Simulation summary

Crystal, Space group, Case, Method, Result
antiperovskite Ca3SnO, Pm-3m, "+1.5% biaxial strain in the (001) plane, other dimensions held", PBE, average nearest-neighbour interatomic distance 2.639 angstrom; d_min(O–first shell) 2.419 angstrom; longest O bond length in the first coordination shell 2.455 angstrom
trigonal Ni6GeSi2, P31m, on the lattice of Pd6GeSi2, PBEsol, average nearest-neighbour interatomic distance 2.448 angstrom; average distance from the Ni site to the atoms in its nearest-neighbour shell 2.750 angstrom
trigonal VSnS2Se2, P-3m1, on the lattice of VPtS2Se2, PBE+D3(BJ), average nearest-neighbour interatomic distance 2.514 angstrom; ⟨d⟩ from the Sn site to its 6 NNs 2.633 angstrom
hexagonal NaMg14V, P-6m2, "+1.6% biaxial strain in the (0001) plane, other dimensions held", PBEsol, average nearest-neighbour interatomic distance 3.096 angstrom; d_min(Mg–first shell) 3.046 angstrom; longest Mg bond length in the first coordination shell 3.269 angstrom
orthorhombic Pt2GeSi, Pmc2_1, on the lattice of Ni2GeSi, PBEsol, average nearest-neighbour interatomic distance 2.339 angstrom; ⟨d⟩ from the Pt site to its 10 NNs 2.510 angstrom
rhombohedral SrSc2B2O7, R32, on the lattice of BaSc2B2O7, r2SCAN, average nearest-neighbour interatomic distance 1.628 angstrom; ⟨d⟩ from the Sr site to its 6 NNs 2.673 angstrom
molybdenum(IV) telluride, -, "free-standing 2D crystal, +4% biaxial strain in its plane", LDA, average nearest-neighbour interatomic distance 2.708 angstrom; vertical distance between the top and bottom atoms 3.482 angstrom; d_min(Te–first shell) 2.708 angstrom; longest Te bond length in the first coordination shell 2.708 angstrom
monoclinic AlGa3N4, Cm, +3% shear strain between [001] and [010], LDA, average nearest-neighbour interatomic distance 1.904 angstrom; d_min(Ga–first shell) 1.917 angstrom; longest Ga bond length in the first coordination shell 1.943 angstrom
MgCdS2, P3m1, "+1% uniaxial strain along [1-100], other dimensions held", PBE, average nearest-neighbour interatomic distance 2.501 angstrom; d_min(Cd–first shell) 2.557 angstrom; longest Cd bond length in the first coordination shell 2.576 angstrom
Sb2Se2Te, -, "free-standing 2D crystal, +2.25% uniaxial strain in its plane, at right angles to a shortest lattice vector, other dimensions held", r2SCAN, average nearest-neighbour interatomic distance 2.881 angstrom; vertical distance between the top and bottom atoms 7.056 angstrom; d_min(Sb–first shell) 2.811 angstrom; longest Sb bond length in the first coordination shell 3.170 angstrom
indium sesquitelluride, -, "free-standing 2D crystal, on the lattice of Sb2Te3", PBE, average nearest-neighbour interatomic distance 2.817 angstrom; vertical distance between the top and bottom atoms 5.627 angstrom; average distance from the In site to the atoms in its nearest-neighbour shell 3.073 angstrom
cubic ruthenium monosilicide, P2_13, on the lattice of CoSi, PBEsol, average nearest-neighbour interatomic distance 2.273 angstrom; ⟨d⟩ from the Ru site to its 13 NNs 2.508 angstrom